DFT results

trigonal TaRu3Ca2Ba6O18 [P3m1, trigonal]; a search for hops corrected in HSE06 (with a learned potential, which alone relaxed some or all structures); HSE06-calculated migration energy Em of Cu_i along the easiest route: 1.722 eV
AlGdO3 perovskite [Pnma, orthorhombic]; HSE06 (on a learned potential's structures, which DFT didn't relax again where its forces were small, with any size correction from that potential's own relaxations, and in HSE06's lattice); HSE06-calculated migration energy Em of Cu_i along the easiest route: 0.604 eV